Al2Lu (Fd-3m), Al on Lu's site; PBEsol + dilute-defect thermodynamics with r²SCAN vibrations (remark: not checked against measurements); base-10 logarithm of the equilibrium number of defects per lattice site at 400 °C in the stoichiometric compound: -10.1; log10 of the equilibrium defect concentration per lattice site at 400 °C with 0.2 at.% excess Al: -2.7; log10 of the equilibrium defect concentration per lattice site at 400 °C with 0.2 at.% excess Lu: -17.4